Task: estimate the MGGAC result for trigonal HgInTeI [P3m1] (under biaxial strain of +0.8% in the (0001) plane).
Answer: electron band mass 0.20 m_0

Q: What does DFT (PBEsol) give for triclinic ordered InAl0.5Ga0.5Se3 [P1] (uniaxially strained by +1.5% along [001])?
A: The electron band mass is 0.13 m_0.

Task: estimate the GFN1-xTB (tight binding) result for monoclinic Si3C4 [C2/m] (applied [100]–[010] shear of +4.5%).
Answer: electron band mass 0.64 m_0

Q: What does r2SCAN meta-GGA give for Li10SiP2Se12 [P42mc] (-0.5% uniaxial strain along [100])?
A: The electron band mass is 0.48 m_0.